{"formula": "CdI2-type HfS2", "case": "1 GPa", "xc": "rVV10", "cell volume per atom [Å³/atom]": 22.1}
{"formula": "BaLuCuSe3", "sg": "Cmcm", "xc": "DFT (PBEsol)", "cell volume per atom [Å³/atom]": 24.1}
{"formula": "AgMg3Ba2", "sg": "R-3m, rhombohedral", "xc": "rev-vdW-DF2", "E_f [eV atom⁻¹]": -0.15}
{"formula": "FrBrCl", "sg": "C2/m, monoclinic", "case": "2 GPa", "xc": "DFT (r2SCAN)", "cell volume per atom [Å³/atom]": 38.1}
{"formula": "Pb3CrSeTe3", "sg": "R3m, rhombohedral", "xc": "DFT (r2SCAN)", "theoretical band-gap energy [eV]": 0.00}
{"formula": "NiPt2Ti", "sg": "I-4m2, tetragonal", "xc": "DFT (LDA)", "density of electronic states g(E) within roughly 0.2 eV on either side of the Fermi level [states/eV per atom]": 0.728, "avg. Fermi velocity vF [10⁵ m/s]": 2.519}
{"formula": "TaRh", "sg": "P4/mmm", "xc": "MS-B86bl", "cell volume per atom [Å³/atom]": 15.5}
{"formula": "Pb3HgSe3Te", "sg": "R3m, rhombohedral", "xc": "hybrid DFT (HSE06)", "theoretical Eg (direct) [eV]": 1.475}
{"formula": "IrCo3Ge4", "sg": "Pm, monoclinic", "xc": "PET-OMat-S (machine-learned potential)", "remark": "doubtful: it relaxed to a cell whose proportions differ from the given one's by over 8%", "E_f [eV atom⁻¹]": -0.23}
{"formula": "IrW", "sg": "I41/amd, tetragonal", "xc": "HISS", "density of electronic states g(E) within roughly 0.2 eV on either side of the Fermi level [states/eV per atom]": 0.573, "avg. Fermi velocity vF [10⁵ m/s]": 5.987}
{"formula": "PtRh2Co", "sg": "I-4m2, tetragonal", "xc": "hybrid DFT (HSE06)", "net magnetization [μ_B/atom]": 0.96}
{"formula": "CdZnHgSe3", "sg": "Cc, monoclinic", "case": "ε_[010] = -2%, uniaxial", "xc": "PET-OMat-S (machine-learned potential)", "strain energy per atom [meV per atom]": 1.761, "applied uniaxial stress (σ > 0 for tension) [GPa]": -1.021}